Q: What does RPBE give for OSe2TeZn4 [P-42m] (remark: doubtful: it includes the strain energy of another functional's geometry)?
A: The mixing enthalpy with respect to P-43m Zn4TeSe3 and P-43m Zn4TeO3 is 55.62 meV/atom.